Computed values

crystal, symmetry, system, theory, result
antiperovskite InLa₃O, "Pm-3m, #221", spin-orbit: if heavy, r2SCAN meta-GGA, "logarithmic average phonon frequency ω_log in r2SCAN, including any spin-orbit correction 13.2 meV; λ⟨ω²⟩ (r2SCAN, with any SOC correction) 104 meV²"
NbZrSi, "I4/mmm, #139", spin-orbit: if heavy, r2SCAN meta-GGA, "logarithmic average phonon frequency ω_log in r2SCAN, including any spin-orbit correction 21.4 meV; λ⟨ω²⟩ (r2SCAN, with any SOC correction) 221 meV²"
Cu₄PdTb, "P-6m2, #187", spin-orbit: if heavy, r2SCAN meta-GGA, "logarithmic average phonon frequency ω_log in r2SCAN, including any spin-orbit correction 12.2 meV; product λ⟨ω²⟩ of EPC constant and mean square phonon frequency 70.4 meV²"
Cu₂Ti₃, "P4/nmm, #129", spin-orbit: if heavy, r2SCAN meta-GGA, "logarithmic average phonon frequency ω_log in r2SCAN, including any spin-orbit correction 16.1 meV; λ⟨ω²⟩ (r2SCAN, with any SOC correction) 146 meV²"